Simulation summary

Ni4O(PO4)2 (P21/c, #14) / HSE06 hybrid DFT / computed band gap 4.36 eV
PdTa4S8 (P63/mmc) / r2SCAN meta-GGA / states at the Fermi level per eV per atom of its element (Pd 4d) 0.88 / states at the Fermi level per eV per atom of its element (Ta 5d) 0.76 / states at the Fermi level per eV per atom of its element (S 3p) 0.20
C4H5N3O5 (Cmc21, #36) / r2SCAN meta-GGA / r2SCAN gap without the coupling 2.41 eV
PtAg4 (R-3m, #166) / r2SCAN meta-GGA / mean Bader basin volume (Pt) 17.8 Å³ / mean Bader basin volume (Ag) 16.4 Å³
BaSr2MnS4 (Cmcm, #63) / r2SCAN+rVV10 / hole mass (along c) 0.74 m_e / hole mass (along a) 9.7 m_e / hole mass (along b) 21 m_e
Tl2CoBr2F2 (C2/m) / r2SCAN+U+rVV10 / mean Bader charge (Tl) 0.78 e / mean Bader charge (Co) 1.31 e / mean Bader charge (Br) -0.65 e / mean Bader charge (F) -0.79 e
Ta6FeIn (Pm-3, #200) / r2SCAN meta-GGA / nearest neighbours (Ta–Ta) 2.53 Å / nearest neighbours (Ta–Fe) 2.89 Å / nearest neighbours (Ta–In) 2.92 Å
C6H8N10O10 (P-1, #2) / HSE06 hybrid DFT / computed band gap 3.39 eV
SrPt4In6 (I-42m, #121) / r2SCAN meta-GGA / energy of formation -0.69 eV per atom
KTi2Cl6 (C2/m) / r2SCAN+U+rVV10 / net moment 0.33 μB per atom
Eu3Os2O10 (C2/m, #12) / r2SCAN meta-GGA / mean Bader charge (Eu) 2.06 e / mean Bader charge (Os) 2.40 e / mean Bader charge (O) -1.10 e
CdPdF4 (I4/mcm) / r2SCAN shifted to the HSE06 gap / refractive index at 589 nm (across c) 1.70 / refractive index at 589 nm (along c) 1.78
VO2F (Pbcm, #57) / r2SCAN+rVV10 shifted to the HSE06 gap / onset of direct absorption at 1 per μm 4.53 eV / computed onset above band gap 0.15 eV / onset of direct absorption at 10 per μm 4.85 eV / direct absorption at 589 nm 0.00 per μm / efficiency of an ideal solar cell 0.5 μm thick by direct absorption 0.0 %
Cs3In2Br7 (I4/mmm) / r2SCAN+rVV10 / unscreened plasma energy of free electrons 2.34 eV / least unscreened plasma energy over polarisations 0.05 eV / lowest plasmon 1.52 eV / interband onset 3.41 eV / width of clear window above plasmon 1.90 eV / sunlight absorbed by an opaque piece 70 %
Zr6Zn23B (Fm-3m, #225) / r2SCAN meta-GGA (remark: metallic, and in good metals electrons carry most of the heat) / bulk over shear modulus 1.81 / longitudinal sound speed 5.16 km/s / transverse sound speed 2.91 km/s / mean sound speed 3.24 km/s / Debye temperature 390 K / minimum lattice thermal conductivity 1.0 W/(m K)
CeRh3B2 (P6/mmm) / r2SCAN meta-GGA / site moments (Ce) 0.89 μB / site moments (Rh) -0.03 μB [measured: ordered moment = 0.56 μB (CeCo3B2 type, for Ce, localized Ce 4f contribution only, polarized neutron diffraction)]